Q: What does DFT (r2SCAN) give for CdSb2 (P-3m1, trigonal)?
A: The lattice constant a is 4.186 Å, the lattice constant c is 5.576 Å, the density is 6.985 g/cm³ and the mean distance to the nearest neighbour is 3.020 Å.

Task: estimate the DFT (PBEsol) result for UCo2Ni2In (P-4m2).
Answer: formation energy -0.16 eV per atom

Task: estimate the G0W0+BSE result for CsZnInCl6 (P312).
Answer: binding energy of the lowest direct exciton 1.320 eV, energy of the lowest bright exciton 5.525 eV and refractive index at 589 nm with excitons 1.744

Task: estimate the DFT (r2SCAN) result for MoCo2CuAl4 (R-3m, rhombohedral).
Answer: formation energy -0.24 eV per atom

Q: What does DFT (r2SCAN) give for Zn3P2O8 (P-1, triclinic)?
A: The calculated band gap is 3.92 eV.

Q: What does hybrid DFT (HSE06) give for LaIr2GeSi (I4mm, tetragonal)?
A: The formation energy is -1.09 eV per atom.

Task: estimate the hybrid DFT (HSE06) result for CoPt7 (Fm-3m, cubic) (+2% biaxial strain in the (001) plane, other dimensions held) (remark: doubtful).
Answer: density of states within about 0.2 eV of the Fermi level 0.521 states/eV per atom, energy relative to the unstrained cell 19.04 meV/atom and mean in-plane stress, positive in tension 9.657 GPa

Q: What does TASK give for CdClI (P21/m, monoclinic) (+1.2% uniaxial strain along [001]) (remark: doubtful)?
A: The hole mass (harmonic mean over directions) is 0.810 m_e.

Task: estimate the SCAN+rVV10 result for BaLi4Bi2 (R-3m, rhombohedral).
Answer: volume 25.5 Å³ per atom

Task: estimate the MACE-MPA-0 (machine-learned potential) result for BaSrZr3O8 (Cm, monoclinic).
Answer: formation energy -3.38 eV per atom

Q: What does OFR2 give for YCuS2 (P3m1, trigonal) (remark: doubtful: it includes the strain energy of another functional's geometry)?
A: The formation energy is -1.51 eV per atom.

Q: What does PET-OMat-S (machine-learned potential) give for ZrTa2Mo2C5 (C2/m, monoclinic)?
A: The shear modulus (Hill average) is 175.9 GPa, the Young's modulus (Hill average) is 434.2 GPa, the Poisson's ratio (Hill average) is 0.234, the longitudinal speed of sound in a polycrystal is 6.998 km/s, the transverse speed of sound in a polycrystal is 4.124 km/s and the elastic Debye temperature is 606.0 K.

Q: What does DFT (PBEsol) give for HgVF6 (R-3, rhombohedral)?
A: The volume is 14.1 Å³ per atom.

Task: estimate the hybrid DFT (HSE06) result for Ga2TeSe2 (P1, triclinic) (+2.4% biaxial strain in the (001) plane).
Answer: calculated band gap 1.97 eV

Q: What does DFT (LDA) give for TiWO5 (C2/c, monoclinic)?
A: The calculated smallest direct gap is 2.206 eV.

Task: estimate the DFT (r2SCAN) result for Li2LaNi (Cmcm, orthorhombic).
Answer: density 4.277 g/cm³, mean distance to the nearest neighbour 2.680 Å, lattice constant a 3.758 Å, lattice constant b 9.688 Å, lattice constant c 9.021 Å and mean distance from the Li site to its 12 nearest neighbours 3.116 Å

Q: What does evGW0@r²SCAN give for SnIBr2 (C2/m, monoclinic)?
A: The calculated band gap is 4.49 eV.

Task: estimate the mBEEF result for AuSi4As2 (C2/m, monoclinic) (remark: doubtful: it includes the strain energy of another functional's geometry).
Answer: formation energy 0.21 eV per atom

Q: What does DFT (r2SCAN) give for Co2Cu7 (P-31m, trigonal)?
A: The elastic constant C13 is 99.00 GPa, the elastic constant C33 is 302.5 GPa, the elastic constant C44 is 45.17 GPa, the largest spin moment on one atom is 1.856 μB, the Poisson's ratio (Hill average) is 0.341 and the longitudinal speed of sound in a polycrystal is 5.250 km/s.

Task: estimate the N12 result for RbIrSbO6 (P312) (+5.4% shear strain between [11-20] and [0001]).
Answer: density of states within about 0.2 eV of the Fermi level 0.435 states/eV per atom, spin polarisation near the Fermi level 48.45 %, largest spin moment on one atom 1.252 μB, energy relative to the unstrained cell 1.639 meV/atom and shear stress 0.540 GPa

Task: estimate the r²SCAN+rVV10 result for Zr2WTiTe8 (C2/m, monoclinic) (-4.5% biaxial strain in the (100) plane).
Answer: lattice constant a 14.03 Å, lattice constant b 7.293 Å, lattice constant c 6.296 Å, density 7.397 g/cm³, mean distance to the nearest neighbour 2.776 Å and shortest distance from Zr to its first shell of neighbours 2.828 Å

Task: estimate the hybrid DFT (HSE06) result for Ir5NiCu4 (P3m1, trigonal).
Answer: density of states within about 0.2 eV of the Fermi level 0.693 states/eV per atom

Q: What does r²SCAN+D3(BJ) give for SeO2 (C2/c, monoclinic)?
A: The mean electron effective mass is 0.69 electron masses.

Q: What does DFT (PBEsol) give for a 2D sheet of C3NH5Cl?
A: The lowest optical phonon at the zone centre (negative if imaginary) is 17.87 cm⁻¹.

Q: What does DFT (r2SCAN) give for Ag4SnSiS2Te4 (Cm, monoclinic) (+2.4% uniaxial strain along [010])?
A: The energy relative to the unstrained cell is 1.408 meV/atom and the uniaxial stress, positive in tension is 0.665 GPa.

Q: What does hybrid DFT (HSE06) give for Pt4NiCd (P4/mmm, tetragonal)?
A: The calculated band gap is 0.00 eV.

Q: What does hybrid DFT (HSE06) give for MgPt2Al (P4/mmm) (+1% uniaxial strain along [001], other dimensions held)?
A: The calculated band gap is 0.00 eV.

Q: What does DFT (LDA) give for WAs2 (C2/m)?
A: The density of states within about 0.2 eV of the Fermi level is 0.382 states/eV per atom.

Task: estimate the hybrid DFT (HSE06) result for hexagonal close-packed Ti (+2.25% shear strain between [0001] and [11-20]) (remark: doubtful: the average over energy may be far from the value at the Fermi level itself, and can even change the other way).
Answer: density of states within about 0.2 eV of the Fermi level 0.527 states/eV per atom

Q: What does hybrid DFT (HSE06) give for Sr2AuP (R3m, rhombohedral)?
A: The elastic constant C33 is 46.95 GPa, the elastic constant C44 is 12.91 GPa, the Poisson's ratio (Hill average) is 0.279, the longitudinal speed of sound in a polycrystal is 3.139 km/s, the transverse speed of sound in a polycrystal is 1.738 km/s and the elastic Debye temperature is 180.7 K.

Q: What does PBEsol+SOC give for FeCoAl2 (P4/mmm, tetragonal)?
A: The density of states within about 0.2 eV of the Fermi level is 0.743 states/eV per atom, the largest spin moment on one atom is 0.546 μB and the largest orbital moment on one atom, in size is 0.031 μB.

Task: estimate the DFT (r2SCAN) result for IrNi2Si4 (R-3m, rhombohedral).
Answer: density of states within about 0.2 eV of the Fermi level 0.292 states/eV per atom, shear modulus (Hill average) 74.98 GPa, Young's modulus (Hill average) 197.1 GPa, elastic constant C11 256.3 GPa, elastic constant C12 170.7 GPa and elastic constant C13 90.15 GPa